## LaAgAl2Si (Imm2)
DFT-r2SCAN results
volume: 20.2 Å³ per atom

## HfZrNi4Al2 (P-6m2)
DFT-r2SCAN results
states at Fermi level with spin-orbit coupling: 0.68 per eV per atom
cohesive energy with spin-orbit coupling: 5.28 eV/atom

## RbKZrF6 (P-31c)
DFT-r2SCAN results
formation energy: -3.64 eV per atom

## SrBi$_{6}$O$_{4}$(PO$_{4}$)$_{4}$ (P-1)
DFT-r2SCAN results
electron density of states mass: 3.5 m_e
effective density of conduction states at 300 K: 1.7e+20 per cm³
distance to the next conduction band: 0.34 eV
hole mass: 5.2 m_e
hole density of states mass: 7.6 m_e
effective density of valence states at 300 K: 5.2e+20 per cm³

## Mn$_{2}$Co$_{2}$Ir$_{2}$AlSi (P-4m2)
DFT-r2SCAN results
plasma frequency: 3.25 eV
rms Fermi velocity: 3.90 ×10⁵ m/s
resistivity times mean free path: 19.9 ×10⁻¹⁶ Ω m²
lowest plasma frequency: 3.24 eV
highest plasma frequency: 3.27 eV
resistivity times mean free path along best axis: 19.7 ×10⁻¹⁶ Ω m²

## Ca$_{3}$Ir$_{2}$Zn$_{3}$ (Pnma), 193Ir Mössbauer spectroscopy
DFT-r2SCAN results
isomer shift against Ir metal (Ir): 1.15 mm/s

## RbAg4Cu3F12 (Im-3)
DFT-r2SCAN results
formation energy: -1.67 eV per atom

## La$_{4}$Ni$_{2}$In$_{3}$ (P2/m)
DFT-r2SCAN results
remark: metallic, and in good metals electrons carry most of the heat
bulk over shear modulus: 2.47
longitudinal sound speed: 3.38 km/s
transverse sound speed: 1.73 km/s
mean sound speed: 1.94 km/s
Debye temperature: 194 K
minimum lattice thermal conductivity: 0.43 W/(m K)

## Cr3Mn (P4/mmm)
DFT-r2SCAN results
interband ε2 (0.5 eV): 22
interband ε2 (0.75 eV): 16
interband ε2 (1 eV): 20
interband ε2 (1.25 eV): 20
interband ε2 (1.5 eV): 23
interband ε2 (2 eV): 14

## BaAgCoF$_{6}$ (P1)
r²SCAN+U results
electron mass (along a): 36 m_e

## TaMn$_{2}$ (Fd-3m)
DFT-r2SCAN results
states at the Fermi level per eV per atom of its element (Ta 5d): 0.77
states at the Fermi level per eV per atom of its element (Mn 3d): 0.77

## IrNb$_{4}$Se$_{10}$ (P-1)
r²SCAN+rVV10 results
volume: 22.6 Å³ per atom